Computed values

adsorbed Co(CO)3(NO) on CoAl(110) (mixed Al/Co termination, 17.6 Co/nm² preadsorbed), 0.91 nm² cell; rev-vdW-DF2 (remark: it may split as it lands); shortest bond between an Co atom of the adsorbate and an Co atom of the surface: 2.35 angstrom; minimum bond length from adsorbed-species carbon to surface cobalt: 1.88 angstrom; minimum bond length from adsorbed-species oxygen to surface cobalt: 1.98 angstrom; minimum bond length from adsorbed-species nitrogen to surface cobalt: 1.79 angstrom; largest Co-C bond length inside the adsorbate: 1.92 angstrom; largest C-O bond length inside the adsorbate: 1.29 angstrom